Computed values

1. Y2Sc2GaN5 in R3m, Zr substituting for Sc (site 2 of 2), 1 in 6: r2SCAN lattice constant a 3.274 Å, lattice constant c 39.65 Å, mean distance from the doped site to its 6 nearest neighbours 2.263 Å, change in volume per atom 0.107 %
2. ordered In0.875Ga0.125Te0.25Se0.75 in Pm, monoclinic: HISS theoretical widest gap near the Fermi level 1.199 eV, theoretical gap between filled and empty levels 1.199 eV
3. ordered Ba0.5Sr0.5AgZn(11-20) surface in P-3m1, trigonal, slab thickness = 9.2 Å: MS1 (remark: doubtful) density of states within about 0.2 eV of the Fermi level 0.495 states/eV per atom
4. HfPtSi(010) surface in P21/m, monoclinic, slab thickness = 3.9 Å: PBEsol surface energy 2.4 J/m2
5. F8SiZn2(001) surface in C2/m, monoclinic, slab thickness = 8.5 Å: HISS theoretical band gap 8.3 eV
6. CaNiAsN in P4/nmm, (100) surface, 3.7 Å film: rVV10 (remark: doubtful: it includes the strain energy of another functional's geometry) surface energy 1.1 J/m2
7. Heusler CrRu2Sn: PBEsol (remark: not the ground state) volume 15 Å³/atom
8. Se2TeZn3 in C222, orthorhombic, In-for-Zn substitution (next to 3 Se and 1 Te), on 1 of 12 sublattice sites: HSE06 theoretical widest gap near the Fermi level 1.270 eV, theoretical gap between filled and empty levels 0.000 eV
9. NaRhS2 in P-3m1, (11-20) surface, 3.6 Å film: PBEsol (remark: doubtful) work function 4.9 eV
10. chalcopyrite As2BeGe(110) surface, slab thickness = 3.8 Å: PBEsol electron affinity 4.4 eV
11. CoPtZn2 in Fm-3m, cubic: HISS (remark: doubtful) density of states within about 0.4 eV of the Fermi level 0.296 states/eV per atom
12. Ge2LaNi2Zr in P-3m1, trigonal: r2SCAN+rVV10 energy of formation -0.8 eV/atom